| Compound | Space group | Method | Remark | Result |
|---|---|---|---|---|
| Ba2MgCoO6 | Fm-3m | r2SCAN meta-GGA | - | volume 12.5 Å³/atom |
| double perovskite LiNd2OsO6 | - | r2SCAN meta-GGA | 4f levels left out | theoretical smallest direct gap 1.21 eV |
| tetragonal BaCaSnS4 | I-4, #82 | GGA-PBE | - | net spin moment 0.00 μB/atom |
| cubic GdTl3 | Pm-3m, #221 | r2SCAN meta-GGA | - | net spin moment 0.00 μB/atom |
| ellisite (Tl3AsS3) | R3m, #160 | HSE06 hybrid DFT | - | theoretical band gap Eg 1.54 eV |
| orthorhombic Ba2YGaPo5 | Cmc21, #36 | r2SCAN meta-GGA | - | volume 38.8 Å³/atom |
| monoclinic CsBeAs | C2/m, #12 | HSEsol | - | theoretical smallest direct gap 2.35 eV; crystal density 4.28 g/cm³; energy relative to competing phases -109 meV/atom |
| orthorhombic TlBiHgTe3 | Cmcm, #63 | r2SCAN+rVV10 | - | B0 30 GPa |